Computed values

Mg4In5Bi intermetallic [#47] was studied in DFT-r2SCAN, where its In 5s orbital occupancy per atom equals 1.5, its EF-referenced center of mass of the occupied In 5s partial DOS equals -5.17 eV, its In 5p orbital occupancy per atom equals 2.5, its EF-referenced center of mass of the occupied In 5p partial DOS equals -3.06 eV, its Bi 6s orbital occupancy per atom equals 1.8 and its EF-referenced center of mass of the occupied Bi 6s partial DOS equals -10.76 eV. Within DFT-r2SCAN, Ba5IrAg [C2/c] is found to have a Ba 5p orbital occupancy per atom of 6.0, an EF-referenced center of mass of the occupied Ba 5p partial DOS of -14.39 eV, an Ir 5d orbital occupancy per atom of 8.9, an EF-referenced center of mass of the occupied Ir 5d partial DOS of -2.05 eV, an Ag 4d orbital occupancy per atom of 9.9 and an EF-referenced center of mass of the occupied Ag 4d partial DOS of -4.91 eV.